DD-PBE0 on HSE06 geometries predicts that the Ag-N pair (Ag_{Zn}–N_{O}) in zinc oxide ZnO (charge +1, spin 1/2, about Cs symmetry, nucleus: Zn with 4 O at 1.92 to 2.10 Å, 2.83 Å from the atom with the most spin, mean of 2 alike) (remark: this charge is never the stable one; the ground state is unsure) has a ⁶⁷Zn quadrupolar coupling constant C_Q of 37.7 MHz and an atomic spin population (Voronoi partitioning) of 0.014 electrons.
r2SCAN on HSE06 geometries predicts that Hf on In's site next to Zn on In's site in bixbyite In2O3 (Ia-3) (charge +1, spin 1/2, on the In site with 6 O at a mean 2.19 Å and the In site with 6 O at a mean 2.19 Å, about C1 symmetry, nucleus: Zn with 6 O at 2.06 to 2.31 Å, part of the defect, 2.08 Å from the atom with the most spin) (remark: a lower, rearranged state exists) has a ⁶⁷Zn quadrupolar coupling constant C_Q of 7.41 MHz and an atomic spin population (Voronoi partitioning) of 0.042 electrons.
DD-PBE0 on HSE06 geometries gives In on Ga's site next to Zn on Ga's site in beta-Ga2O3 (C2/m) (charge 0, spin 1/2, on the Ga site with 4 O at a mean 1.84 Å and the Ga site with 6 O at a mean 2.00 Å, about Cs symmetry, nucleus: Zn with 4 O at 1.88 to 2.02 Å, part of the defect, 2.02 Å from the atom with the most spin) a ⁶⁷Zn quadrupolar coupling constant C_Q of 28.7 MHz and an atomic spin population (Voronoi partitioning) of 0.015 electrons.
HSE06 gives the Pt-Zn pair (Pt_{Si}–Zn_{Si}) in Si (charge -1, spin 1/2, about Cs symmetry, nucleus: Zn with 3 Si at 2.35 to 2.37 Å and 1 Pt at 2.54 Å, part of the defect, 2.54 Å from the atom with the most spin) (remark: sensitive to the k-mesh) a ⁶⁷Zn quadrupolar coupling constant C_Q of 40.4 MHz, an EFG asymmetry (V_xx − V_yy)/V_zz of 0.22, an atomic spin population (Voronoi partitioning) of 0.022 electrons, a PAW-sphere s spin population of the atom of -0.002 electrons, an integrated p spin density inside the atomic PAW sphere of 0.007 electrons and a N_d↑ − N_d↓ in the atom's PAW sphere of 0.007 electrons.
DD-PBE0 on HSE06 geometries predicts that Zn on Al's site next to interstitial H in alpha-Al2O3 (R-3c) (charge +1, spin 1/2, about C1 symmetry, nucleus: Zn with 4 O at 1.83 to 2.23 Å and 1 H at 2.03 Å, part of the defect, 2.59 Å from the atom with the most spin) has a ⁶⁷Zn quadrupolar coupling constant C_Q of 47.3 MHz and an atomic spin population (Voronoi partitioning) of 0.006 electrons.
DD-PBE0 on HSE06 geometries gives the Ca-Zn pair (Ca_{Al}–Zn_{Al}) in aluminum nitride AlN (charge +1, spin 3/2, about Cs symmetry, nucleus: Zn with 4 N at 1.97 to 2.07 Å, part of the defect, 3.96 Å from the atom with the most spin) (remark: a state with opposed spins is lower; the ground state is unsure) a ⁶⁷Zn quadrupolar coupling constant C_Q of 31.8 MHz and an atomic spin population (Voronoi partitioning) of 0.038 electrons.
PBEsol on HSE06 geometries gives a substitutional W impurity at the In site (W_{In}) in indium gallium zinc oxide InGaZnO4 (P2/m) (Ga and Zn ordered in rows, charge +1, spin 1, on the In site with 6 O at a mean 2.19 Å, about C2h symmetry, nucleus: Zn with 4 O at 1.96 to 2.04 Å, 3.55 Å from the atom with the most spin, mean of 4 alike) (remark: sensitive to the k-mesh) a ⁶⁷Zn quadrupolar coupling constant C_Q of 7.54 MHz and an atomic spin population (Voronoi partitioning) of 0.003 electrons.
r2SCAN on HSE06 geometries gives the Be-Zn pair (Be_{Ga}–Zn_{Ga}) in gallium nitride GaN (charge -1, spin 1/2, about C1 symmetry, nucleus: Zn with 4 N at 1.97 to 2.30 Å, part of the defect, 2.3 Å from the atom with the most spin) a ⁶⁷Zn quadrupolar coupling constant C_Q of 48.6 MHz and an atomic spin population (Voronoi partitioning) of 0.040 electrons.